DFT results

We ran transition-state theory on optB88-vdW//r2SCAN+rVV10 on bis(tert-butylimido)bis(dimethylamido)molybdenum adsorbed on a full inhibitor layer of bis(dimethylamino)dimethylsilane (bound by SiMe2(NMe2)2 → SiC4H12N* + C2H6N*; 1.3 per nm²) on clean (110) surface of tungsten (A = 1.48 nm², P = 10 Pa) (remark: not checked against measurements; with estimated vibrations) and found that its log10 of the equilibrium fractional coverage by the intact molecule, ignoring reactions (250 °C) is -7.2.
When H2 adsorbed on a full inhibitor layer of butylphosphonic acid (bound by BuPO3H2 + OH* → PC4H10O3* + H2O; 0.7 per nm²) on amorphous SiO2 with a methylated surface, used as a model of SiOCH, having 2.8 Si-CH3 and 1.4 OH per square nanometer (A = 1.45 nm², P = 10 Pa) is calculated with transition-state theory on optB88-vdW//r2SCAN+rVV10 (remark: r2SCAN+rVV10 missed its lab check on layers' densities and losses; one patch of a glass that a learned potential made; the slab may have a lower form), the log10 of the equilibrium fractional coverage by the intact molecule, ignoring reactions (250 °C) is -7.6.
We ran transition-state theory on optB88-vdW//r2SCAN+rVV10 on bis(ethylbenzene)molybdenum adsorbed on a full inhibitor layer of butylphosphonic acid (bound by BuPO3H2 → PC4H10O3* + ½ H2; 5.6 per nm²), less one molecule per cell, on TiN (100), bare (A = 1.78 nm², P = 10 Pa) (remark: not checked against measurements; its electronic state is in doubt; with estimated vibrations) and found that its log10 of the equilibrium fractional coverage by the intact molecule, ignoring reactions (250 °C) is -7.9.
When H2 adsorbed on amorphous Si3N4 with 4.3 NH2 and 4.3 NH per nm², carrying the product of N-H* + Mo(NtBu)2(NMe2)2 → N-Mo(NtBu)2(NMe2)* + HNMe2 (2.33 nm² cell, gas at 10 Pa) is calculated with transition-state theory on optB88-vdW//r2SCAN+rVV10 (remark: not checked against measurements; one patch of a glass that a learned potential made; the slab has a lower form), the log10 of the equilibrium fractional coverage by the intact molecule, ignoring reactions (250 °C) is -7.5.